SiOCH, modeled as methylated amorphous SiO2 with 2.8 Si-CH3 and 1.4 OH per nm², thiophene adsorbed, 1.45 nm² supercell, gas pressure 10 Pa / transition-state theory on ωB97M-V//r2SCAN+rVV10 (remark: not checked against measurements; one patch of a glass that a learned potential made; the slab may have a lower form) / log10(θ) at adsorption-desorption equilibrium for the intact molecule, 250 °C, reactions ignored -6.5